| compound | space group | theory | remark | highest optical phonon frequency at Γ [cm-1] |
|---|---|---|---|---|
| tetragonal Hf-Ru-Zn compound Hf2RuZn | P4/mmm, No. 123 | PET-MAD-S 1.6 (machine-learned potential) | without LO-TO splitting | 173 |